AM05 run on K₂InI₅ (#5) finished: V/N = 52 Å^3/atom
DFT-HSE06 run on Sc3RuPt2 (P4/mmm) finished: calculated band gap Eg = 0.0 eV
r2SCAN+SOC run on Sc4InAl (P-6m2) finished: density of states N(E) averaged over approximately EF ± 0.2 eV = 1.259 states/eV per atom
DFT-HSE06 run on Ag₂PbCdCl₆ (#146) finished: V/N = 27 Å^3/atom